Simulation summary

| compound | system | theory | remark | result |
|---|---|---|---|---|
| bare Al(111) | reaction F* + SiF3* → SiF4 (ligand's removal by a reducing agent's fragment; following SiF4 → SiF3* + F*; the grafted Si is bonded to one Al of the surface), 1.10 nm² cell | rev-vdW-DF2//r²SCAN+rVV10 | not checked against measurements; the reference surface isn't in its lowest form | forward reaction barrier, Ea,fwd 0.25 eV |
| otherwise uncovered (110) surface of GaSb | reaction CH3* → CH2* + H* (decomposition of an adsorbed fragment; the group's H moves to a surface Ga atom that is two bonds from its site, and its C atom bonds to a surface Sb atom that is bonded to its site) at two bonded surface atoms (Ga-CH3 and Sb-H), A = 1.58 nm² per surface cell | r²SCAN+rVV10 | this method missed its lab check on barriers; a structure isn't fully relaxed | forward reaction barrier, Ea,fwd 3.20 eV; reverse barrier height Eb,rev 1.98 eV |
| α-cristobalite SiO₂(101) surface with 4.9 single silanol groups/nm² | reaction O-AlMeCl* + H → O-AlMe* + HCl (ligand's removal by a hydrogen atom; following O-H* + AlMe2Cl → O-AlMeCl* + CH4; the grafted Al is bonded to one O and one OH of the surface), in-plane supercell area of 1.63 nm² | HSE06-D3(BJ)//r²SCAN+rVV10 | not checked against measurements | ΔE‡ relative to the adsorbed reactants 1.10 eV; ETS relative to the separated reactants 1.06 eV; reverse barrier from the adsorbed products 0.35 eV; overall energy barrier including desorption (largest rise from any state to a subsequent one) 1.10 eV |
| Si(100)-(2×1), with one H on each dimer atom | etch step (*Si)2(*SiH)SiH + H(g) → (*Si)2SiH2 + *SiH• (H• breaking the Si-Si dimer bond; biaxially strained by +2%), 1.23 nm² cell | r²SCAN+rVV10 | this method missed its lab check on barriers; for an etchant aimed at that atom, though a free one may go elsewhere; no saddle was found; semilocal DFT tends to lower or remove radicals' barriers | activation barrier with respect to the path's initial configuration 0.00 eV |
| otherwise clean Si(001)-2×1, with its top layer of Ge | reaction SiHCl* → SiH* + Cl* (decomposition of an adsorbed fragment; the group's Cl moves to a surface Ge atom that is two bonds from its site) bridging the two atoms of one dimer (Ge and Ge), 2.36 nm² cell | r²SCAN+rVV10 | this method missed its lab check on barriers; other bonds change too | barrier height ΔE‡ 1.25 eV; energy barrier in the reverse direction 0.71 eV |
| fluorinated α-Al2O3(0001), with 10.2 F per nm² | ligand transfer F* + AlCl(CH3)2 → CH3* + AlFCl(CH3), which hands CH3 to a top Al atom (originally bonded to 2 O and 2 F; already with 2 CH3 in place of as many F), 1.37 nm² cell | rev-vdW-DF2//r²SCAN+rVV10 | r2SCAN+rVV10 missed its lab check on barriers; a lower path may exist; the barrier may be largely the molecule's release from another site; the starting surface has a lower form | reaction barrier with respect to the adsorbed reactant 2.73 eV; TS energy relative to separated reactants 1.37 eV; reverse barrier from the adsorbed products 0.34 eV |
| unpassivated GaP(110) surface | etch step *PH + HCl(g) → Cl (on 1 Ga) + *PH-H (HCl splitting its H-Cl bond; once the site has reacted with 1 HCl), surface area of 1.25 nm² per cell | ωB97M-V//r²SCAN+rVV10 | not checked against measurements | reaction barrier with respect to the adsorbed reactant 1.06 eV; TS energy relative to separated reactants 0.37 eV; transition-state energy relative to the final state, ETS − EFS 0.96 eV |
| otherwise uncovered (10-10) surface of GaN | reaction Ga(CH3)3(g) + NH2* → NH(Ga(CH3)2)* + CH4(g) (exchange with a surface group; the two bonds swap partners) at a surface Ga atom, neighbouring N capped by H, 1.32 nm² simulation cell | RPBE//r²SCAN+rVV10 | not checked against measurements; a higher saddle may lie on the way; the saddle covers only a later part of the step | barrier height with respect to the start of the path 1.52 eV; transition state energy with respect to the isolated reactants 0.05 eV |
| F-covered Ge(111) | reaction H(g) + F* → HF(g) (abstraction by a radical) at a surface Ge atom, A = 1.25 nm² per surface cell | HSE06-D3(BJ)//r²SCAN+rVV10 with a ωB97M-V cluster correction | r2SCAN+rVV10 missed its lab check on barriers | activation energy with respect to the adsorbed reactant 0.52 eV; transition state energy with respect to the isolated reactants 0.53 eV; reverse barrier from the adsorbed products 2.32 eV; overall energy barrier including desorption (largest rise from any state to a later one) 0.53 eV |
| hydroxylated hexagonal La₂O₃(0001) surface with 10.0 OH/nm² | reaction O-H* + O-ZrCl3* → (O)2ZrCl2* + HCl (later ligand exchange; following O-H* + ZrCl4 → O-ZrCl3* + HCl; the grafted Zr is bonded to one O and two OH of the surface), A = 1.20 nm² per surface cell | rev-vdW-DF2//r²SCAN+rVV10 | r2SCAN+rVV10 missed its lab check on barriers; a lower path may exist; may be largely strain; other bonds change too | forward reaction barrier, Ea,fwd 1.69 eV; activation energy of the reverse reaction starting from an intermediate 0.80 eV |
| NH-terminated TiN(111) with NH at every N site of the next layer | reaction N-TiBr3* + NH3 → N-TiBr2(NH2)* + HBr (co-reactant's ligand exchange; following N-H* + TiBr4 → N-TiBr3* + HBr; the grafted Ti is bonded to one N and two NH of the surface), A = 0.93 nm² per surface cell | rev-vdW-DF2//r²SCAN+rVV10 | r2SCAN+rVV10 missed its lab check on barriers; a higher saddle may lie on the way; a lower path may exist | activation energy with respect to the adsorbed reactant 1.68 eV; transition state energy with respect to the isolated reactants 1.01 eV; reverse barrier from the adsorbed products 0.08 eV; overall energy barrier including desorption (largest rise from any state to a later one) 1.83 eV |
| bixbyite-structure In₂O₃(111) surface hydroxylated with 3.4 bridge-bonded OH per nm² | reaction O-GaEt2* + H2O → O-GaEt(OH)* + C2H6 (co-reactant's ligand exchange; following O-H* + GaEt3 → O-GaEt2* + C2H6; the grafted Ga is bonded to one O and one OH of the surface), A = 1.78 nm² per surface cell | RPBE//r²SCAN+rVV10 | r2SCAN+rVV10 missed its lab check on barriers; a higher saddle may lie on the way; the barrier may be largely the molecule's release from another site | activation energy with respect to the adsorbed reactant 1.14 eV; transition state energy with respect to the isolated reactants 0.72 eV; reverse barrier from the adsorbed products 1.42 eV |
| Al₀.₅Ga₀.₅N(0001) otherwise covered with H | reaction CH3* + H* → CH4(g) (recombinative desorption) at two neighbouring top atoms (Ga-CH3 and Ga-H), 3/4-monolayer H on the top-layer atoms, 1.02 nm² in-plane cell | HSE06-D3(BJ)//r²SCAN+rVV10 | r2SCAN+rVV10 missed its lab check on barriers; one random arrangement of the alloy | barrier height ΔE‡ 2.53 eV; reverse barrier from the adsorbed products 0.47 eV |
| non-crystalline Si₂N₂O | reaction Si-O + CH3OH → Si-OCH3 + H-O of one molecule with one Si-O bond, attack on Si bonded to 1 O and 3 N, cleaving one typical 1.64 Å bond to O that bridges 2 Si at 128° | rev-vdW-DF2 on r²SCAN+rVV10 geometries | barely checked against measurements; a learned potential made the glass; other bonds change too; probably about 0.2 eV too low, to judge by coupled cluster on molecules; includes the molecule's move from another atom, where it may react more easily; the attacked bond doesn't fully break | activation energy Ea from the lowest-energy pre-reaction state at the bond 2.69 eV |
| clean (110) surface of W | reaction AlMe* → Al* + Me* (further dissociation; following AlMe3 → AlMe2* + Me* and then AlMe2* → AlMe* + Me*; the grafted Al is bonded to four W of the surface), A = 1.13 nm² per surface cell | rev-vdW-DF2//r²SCAN+rVV10 | not checked against measurements | forward reaction barrier, Ea,fwd 0.72 eV; reverse barrier height Eb,rev 0.14 eV |
| hydroxylated (-111) surface of monoclinic HfO₂, bearing 2.3 terminal and 2.3 bridging OH groups per square nanometre | reaction O-H* + VO(OiPr)3 → O-VO(OiPr)2* + iPrOH (first ligand exchange), A = 1.31 nm² per surface cell | r²SCAN+rVV10 | this method missed its lab check on barriers | activation energy with respect to the adsorbed reactant 0.46 eV; transition state energy with respect to the isolated reactants -2.25 eV |
| fluorinated anatase TiO₂(101) carrying 5.2 on-top (terminal) and 5.2 bridging F per square nanometre | etch step *TiF + *O + HF(g) + HF(g) → *TiF-F + *O-H + HF(g), where F is shared with Ti (HF splitting its H-F bond over TiF and O, with a second HF as the proton's relay), at a site with one Ti that starts bonded to O at 1.86, O at 1.93, O at 1.93, O at 1.96, O at 2.00 and F at 1.98 Å, 1.16 nm² cell | RPBE//r²SCAN+rVV10 | not checked against measurements | reaction barrier measured from the adsorbed initial state 1.39 eV; barrier height relative to the separated reactants 1.27 eV; reverse barrier from the adsorbed products -0.01 eV; overall energy barrier (largest increase from any state to a subsequent one, including desorption) 1.41 eV |
| 3C-SiC(001)-2×1 with the rest of the surface covered by H | reaction H(g) + CH3* → CH2* + H2(g) (abstraction by a radical) at a surface Si atom, neighbouring Si capped by H, 1.52 nm² simulation cell | r²SCAN+rVV10 | this method missed its lab check on barriers; a lower path may exist; the surface has already gained unpaired spins | activation energy with respect to the adsorbed reactant 0.82 eV |
| β-Si3N4(0001) with 6.0 NH2 and 6.0 NH per nm² | etch step (*N)2TiF2 + HF(g) + H2O(g) → (*N)TiF3 + *NH + H2O(g) (HF breaking the Ti-N back bond, with H2O as the proton's relay; once the site has reacted with 1 HF; Ti in place of the reacting Si atom; the site also has a dative bond to *NH2), 1.50 nm² cell | RPBE//r²SCAN+rVV10 | r2SCAN+rVV10 missed its lab check on barriers | reaction barrier with respect to the adsorbed reactant 1.14 eV; TS energy relative to separated reactants 0.53 eV; activation energy of the reverse reaction, measured from an intermediate 0.97 eV |
| clean (111) surface of Ir | reaction Ti(NMe2)4 → Ti(NMe2)3* + NMe2* (dissociative adsorption), A = 1.02 nm² per surface cell | r²SCAN+rVV10 | this method missed its lab check on barriers; crowded by its periodic images; the saddle may be that of another motion | activation energy with respect to the adsorbed reactant 0.77 eV; transition state energy with respect to the isolated reactants -2.88 eV; reverse barrier height Eb,rev 0.58 eV; Ea,overall (largest energy increase from any state to a later one) 0.77 eV |
| defective α-AlF₃(01-12) surface with one AlF₃ added as an ad-unit | ligand transfer F* + CCl4 → Cl* + CFCl3, which hands Cl to the added Al atom (originally bonded to 5 F), surface area of 1.92 nm² per cell | HSE06-D3(BJ)//r²SCAN+rVV10 | r2SCAN+rVV10 missed its lab check on barriers; a higher saddle may lie on the way; the barrier may be largely the molecule's release from another site | reaction barrier with respect to the adsorbed reactant 1.45 eV; TS energy relative to separated reactants 0.83 eV |
| non-crystalline HfSiO₄ | reaction Si-O + HBr → Si-Br + H-O of one molecule with one Si-O bond, single reaction site chosen for low ETS and low E_product, 1.6 Å bond, first shell of attacked Si: 4 O, of leaving O: 2 Si, θ(Si–O–Si) = 130° | rev-vdW-DF2 on r²SCAN+rVV10 geometries | barely checked against measurements; a learned potential made the glass; other bonds change too; probably about 0.2 eV too low, to judge by coupled cluster on molecules; the search is unsure in glasses with a metal; the highest of 2 saddles; includes the molecule's move from another atom, where it may react more easily; the attacked bond doesn't fully break; a higher saddle may lie on the way | activation energy Ea from the lowest-energy pre-reaction state at the bond 0.25 eV |
| hydroxyl-terminated β-Ga₂O₃(010), 5.8 terminal OH and 5.8 bridging OH per nm² | reaction O-H* + GaMe2Cl → O-GaMeCl* + CH4 (first ligand exchange), A = 1.37 nm² per surface cell | HSE06-D3(BJ)//r²SCAN+rVV10 | r2SCAN+rVV10 missed its lab check on barriers; a lower path may exist | activation energy with respect to the adsorbed reactant 1.38 eV; transition state energy with respect to the isolated reactants -0.22 eV; reverse barrier from the adsorbed products 1.44 eV |
| clean InAs(001)-β2(2×4) | reaction Zn(C2H5)2(g) → ZnC2H5* + C2H5* (dissociative adsorption; ZnC2H5 goes to the As atom and C2H5 to the In atom) at a threefold atom at the trench's edge and the dimer atom that it bears (bare In and bare As), 2.96 nm² cell | HSE06-D3(BJ)//r²SCAN+rVV10 | r2SCAN+rVV10 missed its lab check on barriers | activation energy with respect to the adsorbed reactant 0.42 eV; transition state energy with respect to the isolated reactants -0.84 eV; reverse barrier height Eb,rev 0.58 eV; Ea,overall (largest energy increase from any state to a later one) 0.42 eV |